First-principles data

a-In2O3–SnO2–ZnO–SiO2 (47.1 mol% In2O3, 26.5 mol% SnO2, 19.1 mol% ZnO, 7.4 mol% SiO2) by r²SCAN+rVV10 (remark: a learned potential made the glass) → mass density (ρ) 6.520 g/cm^3, Young's modulus E 119 GPa, mean number of nearest neighbours around a cation 5.54, average bond length d_avg 2.111 angstrom, formation energy -1.83 eV atom⁻¹
a-Al2O3–Y2O3–HfO2–SiO2 (33.1 mol% Al2O3, 17.3 mol% Y2O3, 28.6 mol% HfO2, 21.1 mol% SiO2) by r²SCAN with HSE06's shift (remark: a learned potential made the glass) → computed Tauc optical gap 5.99 eV, real part of the refractive index at 633 nm 1.802
amorphous Sb8Te75Se17 by r²SCAN+rVV10 (remark: a learned potential made the glass) → mass density (ρ) 5.569 g/cm^3, Young's modulus E 18.6 GPa, mean coordination 2.30, average bond length d_avg 2.778 angstrom, formation energy 0.0725 eV atom⁻¹
a-Ge22Sb23Te55 (at.%) by r²SCAN with HSE06's shift (remark: a learned potential made the glass) → real part of the refractive index at 1550 nm 4.938
Fe60Ti18B22 amorphous alloy (at.%) by r2SCAN meta-GGA (remark: a learned potential made the glass) → mass density (ρ) 6.614 g/cm^3, mean coordination 12.2, average bond length d_avg 2.521 angstrom, formation energy -0.0829 eV atom⁻¹
a-HfO2–La2O3 (93 mol% HfO2, 7 mol% La2O3) by r2SCAN meta-GGA (remark: a learned potential made the glass) → low-frequency dielectric constant 20.6
a-Zr0.56Hf0.17Si0.17Y0.1O1.54N0.27 by r²SCAN+rVV10 (remark: a learned potential made the glass) → mass density (ρ) 5.707 g/cm^3, Young's modulus E 130 GPa, mean number of nearest neighbours around a cation 5.90, average bond length d_avg 2.101 angstrom, formation energy -3.25 eV atom⁻¹
a-In2O3–Ga2O3–SnO2–Al2O3 (39.2 mol% In2O3, 20.8 mol% Ga2O3, 33.3 mol% SnO2, 6.7 mol% Al2O3) by r2SCAN meta-GGA (remark: a learned potential made the glass) → low-frequency dielectric constant 14.5
a-As41Se22S37 (at.%) by r²SCAN+rVV10 (remark: a learned potential made the glass) → mass density (ρ) 3.641 g/cm^3, Young's modulus E 14.9 GPa, mean coordination 2.41, average bond length d_avg 2.338 angstrom, formation energy -0.0551 eV atom⁻¹
amorphous In55Ga21Sn14W10 oxide by r2SCAN meta-GGA (remark: a learned potential made the glass) → low-frequency dielectric constant 17.2
a-Sb13Te82Se5 (at.%) by r²SCAN+rVV10 (remark: a learned potential made the glass) → mass density (ρ) 5.751 g/cm^3, Young's modulus E 20.3 GPa, mean coordination 2.40, average bond length d_avg 2.851 angstrom, formation energy 0.0755 eV atom⁻¹
amorphous Sb22Ge12Si7Se59 by r2SCAN meta-GGA (remark: a learned potential made the glass) → low-frequency dielectric constant 14.6
a-Si0.78B0.22O1.35N0.36 by r²SCAN+rVV10 (remark: a learned potential made the glass) → mass density (ρ) 2.318 g/cm^3, Young's modulus E 84.1 GPa, mean number of nearest neighbours around a cation 3.74, average bond length d_avg 1.607 angstrom, formation energy -2.39 eV atom⁻¹
a-SiO2–MgO (74 mol% SiO2, 26 mol% MgO) by r2SCAN meta-GGA (remark: a learned potential made the glass) → formation energy -2.893 eV atom⁻¹
a-HfO2–MgO–SiO2–Al2O3 (74.2 mol% HfO2, 13.4 mol% MgO, 9.3 mol% SiO2, 3.1 mol% Al2O3) by r²SCAN+rVV10 (remark: a learned potential made the glass) → mass density (ρ) 8.016 g/cm^3, Young's modulus E 144 GPa, mean number of nearest neighbours around a cation 5.88, average bond length d_avg 2.056 angstrom, formation energy -3.55 eV atom⁻¹
a-In2O3–Ga2O3–SnO2 (57.4 mol% In2O3, 16.5 mol% Ga2O3, 26.1 mol% SnO2) by r2SCAN meta-GGA (remark: a learned potential made the glass) → low-frequency dielectric constant 15.3